{"compound": "ThVO4", "space_group": "I41/amd", "method": "DFT-r2SCAN", "net magnetic moment [μB per atom]": 0.00}